First-principles data

Calculations on tetragonal As2Cu4Y [No. 136] with r²SCAN yield an average volume per atom of 15.3 Å^3/atom.

Calculations on Ta5Si [Cmmm] with r²SCAN yield an average volume per atom of 17.3 Å^3/atom.

With PBEsol, we obtain for monoclinic Al2InP3 [No. 9] an average volume per atom of 21.9 Å^3/atom.

Calculations on Pb3Zn2S5 [C2/m] with PBEsol yield an average volume per atom of 24.2 Å^3/atom.

With PET-OMAD-S (machine-learned potential), we obtain for orthorhombic CaPtZn3 [No. 63] an average volume per atom of 18.2 Å^3/atom.

With PBEsol, we obtain for CsRb4Br5 [Immm] an average volume per atom of 41.4 Å^3/atom.

Calculations on orthorhombic Au2NbTaZr [No. 63] with HSE06 yield an average volume per atom of 18.4 Å^3/atom.

With r²SCAN, we obtain for tetragonal Hf4NbZn5 [No. 123] an average volume per atom of 17.3 Å^3/atom.

Calculations on Fe2Si3Ge5As3P5 [P1] with r²SCAN yield an average volume per atom of 17.5 Å^3/atom.

Calculations on Cs2InBr2Cl3 [Fmm2] with PBE0 (remark: doubtful: it relaxed to a cell whose proportions differ from the given one's by over 8%) yield an average volume per atom of 42.5 Å^3/atom.

Calculations on triclinic PtS2Se2Te [No. 1] with r2SCAN+D3(BJ) yield an average volume per atom of 23.2 Å^3/atom.

With r²SCAN, we obtain for Cs2UI5Br [I4mm] an average volume per atom of 47.3 Å^3/atom.